Calculated properties

crystal, symmetry, method, remark, "E_mix (ref. TeO3 and WO3, both R-3c) [meV/atom]"
WTe3O12, No. 148, DFT (LDA), doubtful: it includes the strain energy of another functional's geometry, -0.034